Calculated properties

| formula | symmetry | case | method | remark | longitudinal force constant ΦL(Li–N) for the 2 N atoms nearest to Li [eV/Å²] | k_stretch(Li–N) for the 3rd nearest N [eV/Å²] | Li–N stretching force constant for the 4th nearest N atom [eV/Å²] |
|---|---|---|---|---|---|---|---|
| wurtzite GaN | P63mc | Li on Ga's site, neutral, 2 unpaired electrons | PBEsol | from a small supercell, whose images affect the defect strongly; sensitive to a small gap between the defect's levels | 1.3 | 1.4 | 1.0 |